Calculated properties

HSE06 hybrid DFT gives an In atom (bonded to 4 O at 2.15 to 2.27 Å and 1 In at 2.82 Å; 2.2 Å from the defect's centre; 1.3 Å into the bixbyite In2O3 from the interface) at an O vacancy (charge 0; 0.1 Å into the amorphous Al2O3 from the interface) in a stack of amorphous Al2O3 on cubic bixbyite In2O3(001) (remark: one small model of the interface; includes a wider rearrangement of the stack) an In IAO charge (ground state) of 0.95 e.